Within DFT-HSE06, Ca2CuPt3 [R-3m] is found to have a formation energy per atom of -0.9 eV/atom. Within PET-MAD-S 1.6+D3(BJ) (machine-learned potential), Cd4ZnTe5 [R3m] is found to have a formation energy per atom of -0.5 eV/atom. HfTiNi4 [F-43m] was studied in DFT-HSE06, where its formation energy per atom equals -0.3 eV/atom. Pb2AlTaO6 [Fm-3m] was studied in SCAN+rVV10, where its formation energy per atom equals -2.5 eV/atom.